Calculated properties

With r2SCAN, we obtain for Ge substituting for In (site 3 of 3) in ScIn3Al4N8 [P3m1] (1 in 9) a cell parameter a of 3.292 angstrom, a c lattice constant of 21.53 angstrom, an average of the 4 shortest interatomic distances from the doping site of 1.870 angstrom and a relative change in volume per atom of -1.463 %.
Calculations on a (0001)-oriented TiCu3 surface [P6_3/mmc] (8.3 Å film) with HSE06 yield a work function φ of 4.4 eV.
Calculations on a (110)-oriented VMnFeGa surface [F-43m] (4.0 Å film) with PBEsol (remark: doubtful) yield a calculated energy gap of 0.0 eV.
With HSE06, we obtain for La substituting for Y in YScCu2O2Se2 [P4mm] (1 in 4) a calculated largest energy gap near the Fermi level of 2.051 eV and a calculated gap between the highest occupied and lowest unoccupied levels of 2.051 eV.
Calculations on a (111)-oriented fluorite-type UN2 surface (15.1 Å film) with PET-OMat-S (machine-learned potential) yield a surface energy σ of 1.0 J m-2.
With r2SCAN+rVV10, we obtain for a neutral Zr vacancy in Zr4FeCo [I422] (24-atom cell) a DOS near E_F (about ±0.4 eV) of 0.992 states/eV per atom.
Calculations on Te_Sb (10-fold site) in RbKAuSb [Amm2] (1 in 8) with r2SCAN yield a substitutional energy of -0.1 eV.
With WC, we obtain for Na_Sr in SrAg2S2 [Fddd] (1 in 6) (remark: doubtful: it includes the strain energy of another functional's geometry) a substitutional energy of 3.4 eV.
Calculations on Si_C (site 1 of 2) in Hf8C4N [R-3m] (1 in 8) with AM05 yield a DOS near E_F (about ±0.4 eV) of 0.378 states/eV per atom.
With PBEsol, we obtain for CsCaN3O6 [R3] a calculated largest energy gap near the Fermi level of 2.658 eV and a calculated gap between the highest occupied and lowest unoccupied levels of 2.658 eV.
Calculations on Nb_Ge in ilmenite-type MgGeO3 [R-3] (1 in 8) with rSCAN yield a M_tot per cell of 1 Bohr magnetons and a maximum local spin moment of 0.787 Bohr magnetons.
Calculations on a (110)-oriented Cr3C2 surface [Cmcm] (10.7 Å film) with r2SCAN yield a calculated energy gap of 0.0 eV. Measurements on bulk Cr3C2 (Pnma) find a band gap of 0 eV (metallic, no gap).
With PBEsol, we obtain for Fe_Ir in SrIr2Zn [R-3m] (1 in 16) a substitutional energy of 0.3 eV.
With LDA, we obtain for Bi_Sn in Cu2CdSnS2Se2 [Fmm2] (1 in 4) (remark: doubtful) a M_tot per cell of 0.000 Bohr magnetons and a maximum local spin moment of 0.000 Bohr magnetons.
Calculations on Ni6HfGe4 [P-6m2] with mBEEF yield a DOS near E_F (about ±0.4 eV) of 0.488 states/eV per atom.
Calculations on S_Te in PbCdSeTe [R3m] (1 in 7) with HSE06 (remark: doubtful: it includes the strain energy of another functional's geometry) yield a substitutional energy of -0.1 eV.
With optB86b-vdW, we obtain for Bi_Ti in anatase (TiO2) (1 in 10) (remark: doubtful: it includes the strain energy of another functional's geometry) a substitutional energy of 7.7 eV.
Calculations on a (100)-oriented K2CuVSe4 surface [Fddd] (4.2 Å film) with PBEsol yield a surface energy σ of 0.8 J m-2.
With HSE06, we obtain for MgMnIn4Se7S [Cm] a maximum local spin moment of 4.453 Bohr magnetons.
With optPBE-vdW, we obtain for the (001) surface of SrYSb [I4/mmm] (8.6 Å film) a work function φ of 2.4 eV.
Calculations on KVSe2 [P6_3/mmc] with r2SCAN yield a cell volume per atom of 21 Å3/atom.
Calculations on La4PbGeI4 [C2/m] with vdW-DF-C09 yield a mixing enthalpy with respect to R-3m La2PbI2 and R-3m La2GeI2 of 7.016 meV atom⁻¹.
With r2SCAN+rVV10, we obtain for Te substituting for Ga in chalcopyrite AgGaS2 [I-42d] (1 in 8) a M_tot per cell of 1 Bohr magnetons and a maximum local spin moment of 0.250 Bohr magnetons.
With BEEF-vdW, we obtain for Ge_Si in PtNiSi [P4/nmm] (1 in 8) a substitutional energy of 0.8 eV.